Simulation summary

1. NiAu2In3 [P3m1]: PBEsol+DMFT maximum dynamically screened moment of a d shell in the paramagnetic state 0.077 Bohr magnetons, largest unscreened (instantaneous) d-shell local moment 0.950 Bohr magnetons, quasiparticle mass renormalisation 1.179
2. tetragonal Sr2Pd4As3Sb [P-4m2]: PET-MAD-S 1.6 (machine-learned potential) enthalpy of formation -0.82 eV per atom